Simulation summary

Crystal  Symmetry  Functional  Result
RbBiMnI6  P312  r2SCAN+U+rVV10  sizes of spin moments (with spin-orbit coupling, Mn) 4.63 μB
Na$_{3}$Li$_{2}$PuO$_{6}$ (sodium lithium plutonium oxide)  C2/m, monoclinic  r2SCAN+U  sizes of spin moments (with spin-orbit coupling, Pu) 1.15 μB; net spin moment (with spin-orbit coupling) 0.97 μB per formula unit
LaAg$_{2}$PuO$_{2}$Te$_{2}$  P4mm, tetragonal  r²SCAN  sizes of spin moments (with spin-orbit coupling, Pu) 4.19 μB
Na$_{2}$UTi$_{2}$S$_{6}$ (sodium uranium titanium sulfide)  C2/m, monoclinic  r²SCAN  sizes of spin moments (with spin-orbit coupling, U) 1.80 μB; sizes of spin moments (with spin-orbit coupling, Ti) 0.73 μB; net spin moment (with spin-orbit coupling) 3.89 μB per formula unit
EuScSb (europium scandium antimonide)  I4/mmm, tetragonal  r2SCAN+rVV10  sizes of spin moments (with spin-orbit coupling, Eu) 6.93 μB; sizes of spin moments (with spin-orbit coupling, Sc) 0.47 μB; net spin moment (with spin-orbit coupling) 8.05 μB per formula unit
CaCuHg2F8  P-1  r2SCAN+U  sizes of spin moments (with spin-orbit coupling, Cu) 0.79 μB; net spin moment (with spin-orbit coupling) 1.00 μB per formula unit
HfTa2Ru3  Cmmm  r²SCAN  sizes of spin moments (with spin-orbit coupling, Ru) 0.31 μB; net spin moment (with spin-orbit coupling) 0.85 μB per formula unit
Ti$_{4}$Ta$_{2}$Nb$_{5}$ intermetallic  P$\bar{1}$, triclinic  r²SCAN  sizes of spin moments (with spin-orbit coupling, Ti) 0.36 μB; net spin moment (with spin-orbit coupling) 2.01 μB per formula unit
TlMnCr2O8  C2/m  r2SCAN+U  sizes of spin moments (with spin-orbit coupling, Mn) 3.29 μB
NiPt2  C2/m  r²SCAN  sizes of spin moments (with spin-orbit coupling, Ni) 1.06 μB
W$_{2}$Mo$_{5}$Cr intermetallic  P2/m, monoclinic  r²SCAN  sizes of spin moments (with spin-orbit coupling, W) 0.17 μB
CoPt$_{3}$ intermetallic  P$\bar{6}$m2, hexagonal  r²SCAN  sizes of spin moments (with spin-orbit coupling, Co) 2.28 μB; net spin moment (with spin-orbit coupling) 3.12 μB per formula unit
Ni$_{2}$RhPt$_{3}$ intermetallic  P4/mmm, tetragonal  r²SCAN  sizes of spin moments (with spin-orbit coupling, Ni) 0.96 μB; sizes of spin moments (with spin-orbit coupling, Rh) 0.99 μB; sizes of spin moments (with spin-orbit coupling, Pt) 0.42 μB; net spin moment (with spin-orbit coupling) 3.98 μB per formula unit
Sc$_{8}$Te (scandium telluride)  I4/mmm, tetragonal  r²SCAN  sizes of spin moments (with spin-orbit coupling, Sc) 0.30 μB; net spin moment (with spin-orbit coupling) 0.28 μB per formula unit
FeRuIr$_{3}$ intermetallic  C2/m, monoclinic  r²SCAN  sizes of spin moments (with spin-orbit coupling, Fe) 3.03 μB
CaVSb$_{2}$O$_{8}$  Cmmm, orthorhombic  r2SCAN+U  sizes of spin moments (with spin-orbit coupling, V) 0.80 μB
Cs3Bi2PuS6  C2/m  r2SCAN+rVV10  sizes of spin moments (with spin-orbit coupling, Pu) 4.55 μB; net spin moment (with spin-orbit coupling) 4.84 μB per formula unit
Am2Ge2O7  Fd-3m  r²SCAN  sizes of spin moments (with spin-orbit coupling, Am) 5.07 μB; net spin moment (with spin-orbit coupling) 11.69 μB per formula unit
LaHfAu2Ga2  P-6m2  r²SCAN  sizes of spin moments (with spin-orbit coupling, La) 0.17 μB; net spin moment (with spin-orbit coupling) 0.70 μB per formula unit
HgMn$_{5}$Br$_{12}$ (mercury manganese bromide)  C2/m, monoclinic  r2SCAN+U+rVV10  sizes of spin moments (with spin-orbit coupling, Mn) 4.57 μB; net spin moment (with spin-orbit coupling) 5.00 μB per formula unit
K3NaNp2O6  C2/c  r2SCAN+U  sizes of spin moments (with spin-orbit coupling, Np) 2.50 μB; net spin moment (with spin-orbit coupling) 5.72 μB per formula unit
Na3Ca2AmO6  C2/m  r²SCAN  sizes of spin moments (with spin-orbit coupling, Am) 3.80 μB; net spin moment (with spin-orbit coupling) 3.87 μB per formula unit
CaV2Ir2  I4/mmm  r²SCAN  sizes of spin moments (with spin-orbit coupling, V) 0.87 μB
TlCd$_{2}$MnBr$_{8}$ (thallium cadmium manganese bromide)  P$\bar{1}$, triclinic  r2SCAN+U+rVV10  sizes of spin moments (with spin-orbit coupling, Mn) 4.10 μB; net spin moment (with spin-orbit coupling) 4.01 μB per formula unit
Pb$_{2}$CoPuO$_{6}$ (lead cobalt plutonium oxide)  C2/m, monoclinic  r2SCAN+U  sizes of spin moments (with spin-orbit coupling, Co) 2.55 μB; sizes of spin moments (with spin-orbit coupling, Pu) 1.98 μB; net spin moment (with spin-orbit coupling) 4.88 μB per formula unit
W$_{3}$MnB$_{3}$ (tungsten manganese boride)  Cmcm, orthorhombic  r²SCAN  sizes of spin moments (with spin-orbit coupling, Mn) 1.85 μB; net spin moment (with spin-orbit coupling) 1.89 μB per formula unit
Li$_{2}$CoW$_{2}$O$_{8}$ (lithium cobalt tungsten oxide)  P$\bar{1}$, triclinic  r2SCAN+U  sizes of spin moments (with spin-orbit coupling, Co) 2.61 μB
CsCu$_{2}$OsCl$_{8}$ (cesium copper osmium chloride)  C2/m, monoclinic  r2SCAN+rVV10  sizes of spin moments (with spin-orbit coupling, Cu) 0.25 μB; sizes of spin moments (with spin-orbit coupling, Os) 1.20 μB; net spin moment (with spin-orbit coupling) 2.87 μB per formula unit
CrRuIr6  P4/mmm  r²SCAN  sizes of spin moments (with spin-orbit coupling, Cr) 2.58 μB; sizes of spin moments (with spin-orbit coupling, Ru) 0.26 μB
Sr2BiMnSe5  Cmc21  r2SCAN+rVV10  sizes of spin moments (with spin-orbit coupling, Mn) 3.81 μB; net spin moment (with spin-orbit coupling) 4.00 μB per formula unit
ordered FeTe$_{0.75}$Se$_{0.25}$  P1, triclinic  r2SCAN+rVV10  sizes of spin moments (with spin-orbit coupling, Fe) 3.02 μB
NiPt$_{3}$Zn$_{2}$ intermetallic  P4/mmm, tetragonal  r²SCAN  sizes of spin moments (with spin-orbit coupling, Ni) 0.96 μB